Computed values

rhombohedral BC3N(01-18) (No. 160)
functional: DFT-r2SCAN
remark: may be polar
surface energy: 4.26 J/m²